First-principles data

PBEsol run on Sc4P3S [Cmmm] finished: bulk modulus B = 106 GPa
PBEsol run on Ag2CdGeSe2Te2 [Fmm2] finished: bulk modulus B = 51 GPa
PBEsol run on Mg2Sc2MnS6 [C2/m] finished: bulk modulus B = 66 GPa
PBEsol run on Pt5PdZn4 [P4/mmm] finished: bulk modulus B = 211 GPa
r²SCAN run on Zr6AlAs2 [P-62m] finished: bulk modulus B = 124 GPa
r²SCAN run on double perovskite Ba2MgMoO6 finished: bulk modulus B = 136 GPa
PET-MAD-S 1.6 (machine-learned potential) run on Mg2Pb2Se3Te [P1] finished: bulk modulus B = 41 GPa
r²SCAN run on Hf3Zr2Nb2N7 [R3m] finished: bulk modulus B = 281 GPa
MACE-MPA-0 (machine-learned potential) run on TaFe2Pt [I-4m2] finished: bulk modulus B = 211 GPa
rVV10 run on VSnSe4 [P-1] (remark: doubtful: it relaxed to a cell whose proportions differ from the given one's by over 8%) finished: bulk modulus B = 40 GPa
PBEsol run on NiCo2Ge2 [P-6m2] (remark: not the ground state) finished: bulk modulus B = 181 GPa
MACE-MPA-0+D3(BJ) (machine-learned potential) run on In3Ga2AsSb4 [Imm2] finished: bulk modulus B = 50 GPa
MACE-MPA-0 (machine-learned potential) run on Rb2VCl4Br2 [I4/mmm] finished: bulk modulus B = 8 GPa
PBEsol run on MnFe2Ni [P3m1] finished: bulk modulus B = 256 GPa
PBEsol run on Rh3Sn4 [C2/m] finished: bulk modulus B = 126 GPa
PET-OMat-S (machine-learned potential) run on Ta3NbPt12 [Fmm2] finished: bulk modulus B = 253 GPa
SevenNet-l3i5 (machine-learned potential) run on MgRuRhSi [F-43m] finished: bulk modulus B = 188 GPa
PBEsol run on Au2Ga5 [C2/c] finished: bulk modulus B = 88 GPa
PET-OMAD-S (machine-learned potential) run on Sn2GeTe2Se2 [C2/m] finished: bulk modulus B = 45 GPa
PET-OMAD-S (machine-learned potential) run on Pd2Au4InSn7 [P1] finished: bulk modulus B = 75 GPa
PET-OMat-S (machine-learned potential) run on Sr2ZnPAs [Cmc21] finished: bulk modulus B = 44 GPa
PET-OMat-S (machine-learned potential) run on CoPtAl2 [P4/mmm] finished: bulk modulus B = 178 GPa
PBEsol run on Be3ZnTe2S2 [Cmm2] finished: bulk modulus B = 71 GPa
PET-MAD-S 1.6+D3(BJ) (machine-learned potential) run on SrInAlTe4 [P4/nbm] finished: bulk modulus B = 27 GPa
PET-OMat-S (machine-learned potential) run on Fe2Pd2NiPt5 [P1] finished: bulk modulus B = 91 GPa
PET-OMAD-S (machine-learned potential) run on Sn2GeTeSe3 [Cm] finished: bulk modulus B = 44 GPa
HSE06 run on SbAlO3 [R3m] finished: bulk modulus B = 112 GPa
PET-MAD-S 1.6 (machine-learned potential) run on Al2SSe2 [Cm] finished: bulk modulus B = 33 GPa
PBEsol run on Sn3SiGe [Imma] finished: bulk modulus B = 52 GPa
SevenNet-0 (machine-learned potential) run on Ru2AuAl3 [P4/mmm] finished: bulk modulus B = 135 GPa
PET-OMat-S (machine-learned potential) run on HfTa5Mn6 [Cmmm] finished: bulk modulus B = 216 GPa
MACE-MPA-0 (machine-learned potential) run on MoW2Ni3P3 [Amm2] finished: bulk modulus B = 291 GPa